LDA predicts that NiCoFe in C2/m has a ΔH_f of 0.02 eV atom⁻¹. PBEsol predicts that Li2CaNb2O7 in Cmcm has a ΔH_f of -2.79 eV atom⁻¹. PBEsol predicts that PdNiPt6Si8 in Pm has a ΔH_f of -0.66 eV atom⁻¹. r2SCAN+rVV10 gives CsCl-type RhMn (remark: doubtful: it includes the strain energy of another functional's geometry) a ΔH_f of -0.42 eV atom⁻¹. RPBE predicts that LuLi2Cl5 in I4/m (remark: doubtful: it includes the strain energy of another functional's geometry) has a ΔH_f of -1.88 eV atom⁻¹. PBE gives Ruddlesden-Popper CdRb2Cl4 a ΔH_f of -1.68 eV atom⁻¹. PET-MAD-S 1.6 (machine-learned potential) gives ordered Al0.5Ga0.5P in Cm a ΔH_f of -0.63 eV atom⁻¹. PBE gives CuSc3S3Se2 in P-62m a ΔH_f of -1.20 eV atom⁻¹.